Task: estimate the r2SCAN molecular dynamics result for the O primary knock-on atom (PKA) in MgO in Fm-3m (single 42.8 eV recoil along [0.2 -0.44 1] in a 184-atom cell at 0 K, 6-fold Mg coordination, launched 26° from the vector to a bonded neighbour, initial line of flight passing 0.8 Å from the Mg atom 4.6 Å ahead).
Answer: potential energy over the perfect crystal's (at 2.48 fs) 2.53 eV, potential energy over the perfect crystal's (at 3.98 fs) 8.31 eV, potential energy over the perfect crystal's (at 5.54 fs) 16.40 eV, potential energy over the perfect crystal's (at 8.63 fs) 13.80 eV, potential energy over the perfect crystal's (at 12.36 fs) 14.65 eV and potential energy over the perfect crystal's (at 18.88 fs) 21.52 eV